Calculated properties

| crystal | functional | minimum Mo–Mo separation [angstrom] |
|---|---|---|
| Σ99 (7 7 10)[1-10] symmetric tilt grain boundary in bcc Mo | r²SCAN | 2.42 |